First-principles data

crystal; system; method; remark; result
a-InGaZnO4 (cooling rate 3 K/ps); "Zn atom (bonded to 5 O; 3.76 Å from the defect) at an O vacancy with one H 3.4 Å away (charge -1; as H on metal; the missing O was bonded to 2 Ga and 2 Zn; the metals nearest to the vacant site are Zn at 1.3 Å, Zn at 1.6 Å, Ga at 2.3 Å, In at 2.8 Å and Ga at 3.2 Å)"; LAK on r2SCAN geometries; "such values missed their lab check; a learned potential made the glass; it may ionize in a larger cell; metals trap two of the electrons, and in HSE06 such forms are almost never as stable as charge +1"; quadrupole coupling C_Q of ⁶⁷Zn 13.0 MHz
4H-silicon carbide; Cl_C–Sc_Si, 4H polytype, charge +1, spin 1/2, on the quasi-cubic site of C and the quasi-cubic site of Si, about Cs symmetry, nucleus: C with 4 Si at 1.87 to 1.89 Å, 4.37 Å from the atom with the most spin, mean of 2 alike; DD-PBE0 on HSE06 geometries; -; "isotropic ¹³C hyperfine coupling a 36.6 MHz; axial ¹³C hyperfine coupling b (A∥ = a + 2b) 1.20 MHz; net spin on the atom (in its Voronoi cell) 0.016 electrons"